Computed values

| Crystal | System | Theory | A<sub>iso</sub>(¹³C) [MHz] | ¹³C anisotropic hyperfine parameter b (A∥ = a + 2b) [MHz] | Voronoi spin population of the atom [electrons] |
|---|---|---|---|---|---|
| 4H-SiC | oxygen interstitial, 4H polytype, charge +1, spin 1/2, about Cs symmetry, nucleus: C with 4 Si at 1.86 to 1.93 Å, 3.07 Å from the atom with the most spin, mean of 2 alike | PBEsol on HSE06 geometries | 6.33 | 1.99 | 0.018 |